cubic yttrium sesquioxide, zirconium substituting for yttrium, Y site with 6 O ligands, mean bond length 2.28 Å, net spin moment 0 μB when the charge is +1 and 1 μB when it is 0, metastable geometry at charge +1
functional: HSE06
mass-weighted displacement ΔQ between the charge states (+1/0): 2.41 amu^½ Å
largest displacement of an atom between the charge states (+1/0): 0.16 Å

a C dangling bond (backed by three Si, a C adatom over a second-layer C) near the interface of SiO2 on the polar faces of 4H-SiC, 0.5 Å into the amorphous SiO2 from interface 1, the Si face, (0001), of 4H-SiC against SiO2, total charge 0, reaction: among the atoms of C• + H2O, a step that breaks Si-C and O-H and forms C-H
functional: RPBE + transition-state theory with a kT/h prefactor
remark: one path at one site in one model; a more direct path may be much lower; not checked against measurements
log10 of the zero-point-corrected reverse rate per second (at 125 °C): -25.3
log10 of the zero-point-corrected reverse rate per second (at 400 °C): -9.4

CoH(PF3)4 adsorbate on Si-terminated CoSi2(111) bearing 5.4 Cl atoms nm⁻², surface cell area 1.49 nm²
functional: rev-vdW-DF2
remark: this method missed its lab check on clean surfaces
adsorption energy (negative if bound): -0.75 eV
change in adsorption energy from the clean surface (positive if weaker): -0.20 eV

SiO2(101) (α-cristobalite, 4.9 single silanols/nm²), band of the antisymmetric N-C stretch of CH3 bonded to N (3 modes per cell) at the reacting site after the step Zn-O-H* + Hf(NMe2)4 → Zn-O-Hf(NMe2)3* + HNMe2 (earlier: ZnMe2 binds at O-H and loses Me as CH4, then H2O replaces the grafted group's Me with OH, releasing CH4), cell area 1.6 nm²
functional: PBEsol
remark: not checked against measurements; the product may have lower forms
infrared intensity (per cell, field normal to the surface): 33 km/mol

first intermediate in the aqueous cleavage of the Si-O bond of Si(OH)2-O in the ring Si(OH)2O(SiH2O)3 (a cluster model of SiO2) by HF with HCl, 3 further explicit waters, etchant at 1 mol/L, its parts already together, associative path; at this point: adduct
functional: B3LYP-D4/C-PCM
Si-O distance (bond to the leaving group): 1.651 Å
Si-F distance (new bond): 1.715 Å
angle between the new bond and the bond to the leaving group: 93 degrees

hydrogen-passivated Ge(100)-2×1 surface with a single H on every dimer atom, Ru atom (in HO3Ru; bonded to 3 O, and to 2 Ge of the surface) of reacted RuO4 (split into GeHO3Ru (with GeH from the slab, on Ge) and O (on Ge)), coverage = 0.78/nm2
functional: r2SCAN ΔSCF on r2SCAN+rVV10 geometries
remark: not checked against measurements; other products may be lower; less sure for a transition metal in a compound
initial-state part of the Ru 3d5/2 shift (relative to Ru bonded to 4 O in gaseous RuO4): -4.74 eV

amorphous SiO_x network with stoichiometry x = 1.75 (represented by Si40O70), reaction Si-Si + H2 → Si-H + H-Si of one molecule with one Si-Si bond, one 2.37 Å bond taken as a low-TS, low-product site, its attacked Si bound to 3 O and 1 Si and its leaving Si bound to 3 O and 1 Si at 107°, 110° and 112° to the bond
functional: r2SCAN+rVV10
remark: the glass is a bond-switching model; other bonds change too
zero-point correction to the transition-state energy (relative to the free gas and the empty glass): 0.12 eV

single fluorine adatom on a free-standing 2H-WSe2 monolayer compressed biaxially by 2%
functional: r2SCAN+rVV10
remark: not checked against measurements
binding energy of the free neutral atom to the sheet (positive if bound): 1.52 eV